Crystal, Space group, System, Method, Remark, Result
Ru, "P6_3/mmc, #194", "Cl-O pair (Cl off-centre on a vacant Ru site and interstitial O), 96-site supercell, Cl–O distance 3.02 Å, no shared host neighbors, Cl coordinated by 3 Ru and O by 4 Ru", RPBE on rescaled r2SCAN geometries, "not checked against measurements; may include binding to the vacancy beside Cl; the interaction reaches far, so further shells and periodic images may matter", Eb (positive if bound) 0.273 eV
zircon (ZrSiO4), -, point defect Re_{Si}, HSE06, a further charge may be stable; the carriers may be the host's own; a charge may not be stable, lowest stable defect charge state -5 e
"substrate-free Hf0.5Zr0.5O2 film 6 cation layers thick, cut parallel to the (101) plane of the tetragonal P42/nmc crystal", -, "hkl in the 3.6 × 3.6 × 5.2 Å setting, alternating-plane Hf/Zr ordering, unpassivated, 1 Ba-substituted Hf sites and 1 O vacancy per 45 Å² cell, dopants in the first cation layer from the surface", PBEsol on r2SCAN+rVV10 geometries, not checked against measurements; the doped film is only metastable, "ΔE_sol per Ba, B1 BaO → m-HfO2 -1.923 eV per Ba; doping-induced change in the vacuum level difference (dopant-side surface minus opposite surface) -1.20 eV"
"hexafluoroacetylacetone (enol) adsorbed on bare TiN(111), ending in Ti", -, "molecular adsorption, coverage 1.08 nm⁻²", rev-vdW-DF2, "may include a change of the slab's magnetic state; at best metastable, as a reacted form is lower in r2SCAN+rVV10", shortest bond from adsorbate C to surface Ti 2.09 Å
amorphous oxide with a metal composition of In:Ga:Zn = 3:1:2, -, "Ga atom (neighbours O at 1.85, 1.94, 1.97, 1.99 and 2.04 Å; nearest metal Ga at 2.84 Å; 4.25 Å from the defect) at an O vacancy with one H 3.6 Å away (charge 0; as H on metal; the missing O was bonded to 3 In and 1 Ga; the metals nearest to the vacant site are Zn at 1.7 Å, Ga at 1.8 Å, In at 2.5 Å, Zn at 2.9 Å and Zn at 3.5 Å)", LAK on r2SCAN geometries, not checked against measurements; a learned potential made the glass; the isotropic part lacks core polarization; this form is never the stable one in HSE06, Ga-69 isotropic HFCC 46.8 MHz; principal value of A(⁶⁹Ga) with the smallest magnitude 44.9 MHz; principal ⁶⁹Ga HFCC (middle in magnitude) 45.2 MHz; principal value of A(⁶⁹Ga) with the largest magnitude 50.5 MHz
Mo, Im-3m, "randomly placed Cr atoms on Mo sites, 25.0 per 100 lattice sites, begun with parallel moments", PBEsol, from only two cells, rough proportion of the projected density of states (PDOS) at the Fermi energy due to molybdenum 62 %; rough proportion of the projected density of states (PDOS) at the Fermi energy due to chromium 38 %
MoP, "P-6m2, #187", "free-standing 1.13 nm thick (11-20) film, slab of 7 atomic layers, ordered Cl adlayer (5.6 atoms/nm²) on the top surface, 300 K, transport along [0001], projected onto atomic spheres", r2SCAN, "magnetic here, unlike the bulk, perhaps spuriously; functionals differ widely on its moments; the adsorbed atoms are so close that they probably repel and overlap", "ballistic conductance projected onto the Cl adsorbate, normalized to the total 1.1 %; fraction of the ballistic conductance carried by layer 1 from the top (Mo/P) 17.0 %; fraction of the ballistic conductance carried by layer 2 from the top (Mo/P) 12.3 %; fraction of the ballistic conductance carried by layer 3 from the top (Mo/P) 12.7 %; fraction of the ballistic conductance carried by layer 4 from the top (Mo/P) 14.5 %; fraction of the ballistic conductance carried by layer 5 from the top (Mo/P) 10.9 %"
α-cristobalite SiO2(101) with 4.9 single silanols per nm², -, "band of the O-H stretch of weakly hydrogen-bonded OH bonded to Si (the higher in wavenumber of 2 such; 2 modes per cell) at the reacting site before the step O-HfCl3* + O → O-HfOCl2* + Cl (earlier: HfCl4 binds at O-H and loses Cl as HCl), 1.6 nm² cell", PBEsol, not checked against measurements, IR band intensity per simulation cell (electric field along the surface normal) 140 km/mol